Computed values

- bare monoclinic-phase HfO2 (-111) substrate, Si atom (bonded to 4 O, and to O of the surface) of intact adsorbed Si(OEt)4, surface coverage 0.76 nm⁻²: r2SCAN ΔSCF on r2SCAN+rVV10 geometries (remark: its lab check passed, but had no case like this) Si 2p3/2 core-level binding energy (CLBE, from the surface's pre-adsorption vacuum level, aligned to one measured peak) 108.27 eV
- bare Ti(0001) surface, Si atom (in SiH3; bonded to 3 H, and to 3 Ti of the surface) of the adsorbed product of the step SiH4 → SiH3* + H*, surface coverage 0.84 nm⁻²: r2SCAN ΔSCF on r2SCAN+rVV10 geometries (remark: its lab check passed, but had no case like this; the product may have lower forms) Si 2p3/2 core-level binding energy (CLBE, Fermi-level reference, aligned to one measured peak) 99.37 eV
- bare NiSi(010), in the setting Pnma, whose b is the shortest axis, surface Si atom (bonded to 4 Ni and Si, and to Si of the adsorbate; 0.1 Å above the adsorbate-free surface's top heavy atom) beside intact adsorbed SiI4, coverage 0.89 per nm²: PBEsol ΔSCF on r2SCAN+rVV10 geometries (remark: its lab check passed, but had no case like this; the thin slab distorts; the surface is metastable, as it has a lower form; partly dissociated, with a bond stretched by over 18%; at best metastable, as a reacted form is lower) Si 2p3/2 core-level binding energy (CLBE, Fermi-level reference, aligned to one measured peak) 99.57 eV, silicon 2p3/2 core-electron binding energy shift (ΔCEBE) from the same level in the substrate -0.19 eV
- clean Si0.5Ge0.5(100)-p(2×2) with buckled dimers, surface Si atom (bonded to Si and 2 Ge, and to Cl of the adsorbate; 0.4 Å below the adsorbate-free surface's top heavy atom) beside reacted TiCl4 (split into Cl3Ti (on Ge and Si) and Cl (on Si)), surface coverage 0.82 nm⁻²: r2SCAN ΔSCF on r2SCAN+rVV10 geometries (remark: its lab check passed, but had no case like this; one random arrangement of the alloy; other products may be lower) Si 2p3/2 core-level binding energy (CLBE, from the surface's pre-adsorption vacuum level, aligned to one measured peak) 104.75 eV, silicon 2p3/2 core-electron binding energy shift (ΔCEBE) from the same level in the substrate 0.54 eV, initial-state term of ΔEB(Si 2p3/2) relative to the substrate line 0.39 eV, final-state component of the Si 2p3/2 CLS (referenced to the substrate line) 0.15 eV
- pristine anatase TiO2(101), Si atom (in Cl2HSi; bonded to H and 2 Cl, and to O of the surface) of reacted SiHCl3 (split into Cl2HSi (on O and Ti) and Cl (on Ti)), surface coverage 0.86 nm⁻²: r2SCAN ΔSCF on r2SCAN+rVV10 geometries (remark: its lab check passed, but had no case like this; other products may be lower) Si 2p3/2 core-level binding energy (CLBE, from the surface's pre-adsorption vacuum level, aligned to one measured peak) 108.20 eV
- clean CoSi2(111) with the surface stacking sequence Si/Co/Si, surface Si atom (bonded to 3 Co and 3 Si, and to Sn of the adsorbate; 0.1 Å below the adsorbate-free surface's top heavy atom) beside intact adsorbed SnCl4, surface coverage 0.91 nm⁻²: RPBE ΔSCF on r2SCAN+rVV10 geometries (remark: its lab check passed, but had no case like this; partly dissociated, with a bond stretched by over 18%; at best metastable, as a reacted form is lower) Si 2p3/2 core-level binding energy (CLBE, Fermi-level reference, aligned to one measured peak) 99.24 eV, silicon 2p3/2 core-electron binding energy shift (ΔCEBE) from the same level in the substrate -0.26 eV
- Cl/Si(111) (1 ML, one Cl on each top Si), Si atom (in SiH3; bonded to 3 H, and to Si of the surface) of reacted Si2H6 (split into SiH3 (on Si) and ClH3Si (with Cl from the slab, with no bond to the surface)), surface coverage 0.87 nm⁻²: r2SCAN ΔSCF on r2SCAN+rVV10 geometries (remark: its lab check passed, but had no case like this; other products may be lower) Si 2p3/2 core-level binding energy (CLBE, from the surface's pre-adsorption vacuum level, aligned to one measured peak) 105.17 eV, silicon 2p3/2 core-electron binding energy shift (ΔCEBE) from the same level in the substrate 0.11 eV, initial-state term of ΔEB(Si 2p3/2) relative to the substrate line -0.91 eV, final-state component of the Si 2p3/2 CLS (referenced to the substrate line) 1.02 eV
- pristine (0001) facet of β-phase Si3N4, surface Si atom (bonded to 3 N, and to C of the adsorbate; 0.2 Å below the adsorbate-free surface's top heavy atom) beside intact adsorbed Pt(MeCp)Me3, surface coverage 0.67 nm⁻²: PBEsol ΔSCF on r2SCAN+rVV10 geometries (remark: its lab check passed, but had no case like this; the surface is metastable, as it has a lower form; partly dissociated, with a bond stretched by over 18%; at best metastable, as a reacted form is lower) Si 2p3/2 core-level binding energy (CLBE, from the surface's pre-adsorption vacuum level, aligned to one measured peak) 106.45 eV, silicon 2p3/2 core-electron binding energy shift (ΔCEBE) from the same level in the substrate -0.28 eV
- a-SiO2 with OH coverage of 4.1 nm⁻², Si atom (in CH4Si; bonded to H and C, and to 2 O of the surface) of the adsorbed product of the step O-H* + O-SiH2Me* → (O)2SiHMe* + H2 (earlier: SiH3Me binds at O-H and loses H as H2), surface coverage 0.69 nm⁻²: PBEsol ΔSCF on r2SCAN+rVV10 geometries (remark: its lab check passed, but had no case like this; one small patch, and a learned potential made the glass; the surface is metastable, as it has a lower form; the product may have lower forms) Si 2p3/2 core-level binding energy (CLBE, from the surface's pre-adsorption vacuum level, aligned to one measured peak) 107.78 eV, silicon 2p3/2 core-electron binding energy shift (ΔCEBE) from the same level in the substrate -0.81 eV
- hydroxylated monoclinic ZrO2(-111) slab carrying 2.3 terminal OH groups, 2.3 bridging OH groups and 2.3 H2O molecules per square nanometer of surface, Si atom (in SiH3; bonded to 3 H, and to O of the surface) of the adsorbed product of the step O-H* + SiH3(NiPr2) → O-SiH3* + HNiPr2, surface coverage 0.75 nm⁻²: HSE06 ΔSCF on r2SCAN+rVV10 geometries (remark: its lab check passed, but had no case like this; the product may have lower forms) Si 2p3/2 core-level binding energy (CLBE, from the surface's pre-adsorption vacuum level, aligned to one measured peak) 106.12 eV
- bare Ta(110) surface, Si atom (in C3H9Si; bonded to 3 C, and to 3 Ta of the surface) of reacted SiMe3Cl (split into C3H9Si (on Ta) and Cl (on Ta)), surface coverage 0.81 nm⁻²: r2SCAN ΔSCF on r2SCAN+rVV10 geometries (remark: its lab check passed, but had no case like this; other products may be lower) Si 2p3/2 core-level binding energy (CLBE, Fermi-level reference, aligned to one measured peak) 99.77 eV
- bare h-La2O3(0001), Si atom (in H2ISi; bonded to 2 H and I, and to O of the surface) of reacted SiH2I2 (split into H2ISi (on La and O) and I (on La)), surface coverage 0.83 nm⁻²: r2SCAN ΔSCF on r2SCAN+rVV10 geometries (remark: its lab check passed, but had no case like this; other products may be lower; a little less sure, as it converged slowly) Si 2p3/2 core-level binding energy (CLBE, from the surface's pre-adsorption vacuum level, aligned to one measured peak) 106.34 eV